Compound  Case  Functional  Remark  ¹⁷O A_iso [MHz]  ¹⁷O anisotropic HFCC A_aniso (A∥ = A_iso + 2A_aniso) [MHz]
baddeleyite (ZrO2)  complex of an Al-on-Zr substitution and a C-on-O substitution, charge +2, spin 1/2, on the O site with 3 Zr at a mean 2.09 Å, about C1 symmetry, nucleus: O with 1 C at 1.38 Å and 2 Zr at 2.13 to 2.19 Å, 1.38 Å from the atom with the most spin  r2SCAN on HSE06 geometries  in a test radical the isotropic part was over 25% off the all-electron value  -13.7  -10.3